{"formula": "monoclinic hafnium titanate (001) surface", "sg": "P21, #4", "case": "5.1 Å film", "xc": "PBEsol", "surface energy [J/m²]": 2.51}
{"formula": "Heusler Co2MnSi (110) surface", "case": "5.9 Å film", "xc": "PBEsol", "surface energy [J/m²]": 2.48}
{"formula": "tetragonal niobium monoarsenide (110) surface", "sg": "I41md, #109", "case": "6.1 Å film", "xc": "PET-MAD-S 1.6+D3(BJ) (machine-learned potential)", "surface energy [J/m²]": 2.34}
{"formula": "orthorhombic MgCdZn2O4 (010) surface", "sg": "Amm2, #38", "case": "12.0 Å film", "xc": "PBE", "surface energy [J/m²]": 2.15}
{"formula": "tetragonal LiBeAs (100) surface", "sg": "P4/nmm, #129", "case": "5.6 Å film", "xc": "PBE", "surface energy [J/m²]": 0.66}
{"formula": "orthorhombic TaWMo (010) surface", "sg": "Cmmm, #65", "case": "13.5 Å film", "xc": "EAM (force field)", "surface energy [J/m²]": 2.29}
{"formula": "cubic LiPd2Cu (110) surface", "sg": "Fm-3m, #225", "case": "4.2 Å film", "xc": "PBE", "surface energy [J/m²]": 1.18}
{"formula": "hexagonal tungstia (11-20) surface", "sg": "P6/mmm, #191", "case": "12.3 Å film", "xc": "BLYP", "surface energy [J/m²]": 1.11}
{"formula": "monoclinic discandium trisulfide (010) surface", "sg": "C2/m, #12", "case": "5.5 Å film", "xc": "r²SCAN+rVV10", "remark": "doubtful: it includes the strain energy of another functional's geometry", "surface energy [J/m²]": 0.81}
{"formula": "Cu4Al", "sg": "R-3m", "case": "(10-11) surface, 4.5 Å film", "xc": "SevenNet-0 (machine-learned potential)", "surface energy [J/m²]": 1.35}
{"formula": "orthorhombic FeNiB2 (010) surface", "sg": "Pmn21, #31", "case": "5.1 Å film", "xc": "SevenNet-0 (machine-learned potential)", "surface energy [J/m²]": 1.65}
{"formula": "tetragonal Sc2AlN3 (001) surface", "sg": "I4/mmm, #139", "case": "19.6 Å film", "xc": "RPBE", "remark": "doubtful: it includes the strain energy of another functional's geometry", "surface energy [J/m²]": 0.81}
{"formula": "pyrite-type silicon diphosphide (001) surface", "sg": "Pa-3, #205", "case": "8.5 Å film", "xc": "optB86b-vdW", "remark": "doubtful: it includes the strain energy of another functional's geometry", "surface energy [J/m²]": 0.81}
{"formula": "CaF2-type nickel disilicide (110) surface", "case": "5.7 Å film", "xc": "PBEsol", "surface energy [J/m²]": 1.50}
{"formula": "rutile MgF2", "sg": "P42/mnm", "case": "(001) surface, 9.3 Å film", "xc": "PBE", "surface energy [J/m²]": 0.93}
{"formula": "monoclinic Ni2Cu3 (100) surface", "sg": "C2/m, #12", "case": "7.2 Å film", "xc": "PBEsol", "surface energy [J/m²]": 2.40}
{"formula": "hcp Cu", "sg": "P63/mmc", "case": "(0001) surface, 12.5 Å film", "experimental value": "Cu (Fm-3m): mean surface energy 1.72 J/m² (solid at melting point)", "xc": "PET-OMAD-S (machine-learned potential)", "surface energy [J/m²]": 1.63}
{"formula": "tetragonal Ga3PSb2 (100) surface", "sg": "I-4m2, #119", "case": "8.5 Å film", "xc": "PBEsol+D3", "remark": "doubtful: it includes the strain energy of another functional's geometry", "surface energy [J/m²]": 0.73}
{"formula": "rhombohedral silver chromium disulfide (11-20) surface", "sg": "R3m, #160", "case": "6.9 Å film", "xc": "PBE", "remark": "doubtful: it includes the strain energy of another functional's geometry", "surface energy [J/m²]": 0.65}
{"formula": "MnP-type nickel monosilicide (100) surface", "case": "10.2 Å film", "xc": "AM05", "remark": "doubtful: it includes the strain energy of another functional's geometry", "surface energy [J/m²]": 2.57}
{"formula": "rhombohedral Pb2CGe (11-20) surface", "sg": "R3m, #160", "case": "9.9 Å film", "xc": "PET-OMat-S (machine-learned potential)", "surface energy [J/m²]": 0.66}
{"formula": "trigonal Ga2NAs (11-20) surface", "sg": "P3m1, #156", "case": "7.1 Å film", "xc": "PET-OMAD-S (machine-learned potential)", "surface energy [J/m²]": 0.13}
{"formula": "hcp rhenium (11-20) surface", "sg": "P63/mmc, #194", "case": "8.3 Å film", "xc": "LDA", "remark": "doubtful: it includes the strain energy of another functional's geometry", "surface energy [J/m²]": 3.60}
{"formula": "MoCu2Al", "sg": "P4/mmm", "case": "(110) surface, 7.9 Å film", "xc": "PBE", "surface energy [J/m²]": 1.63}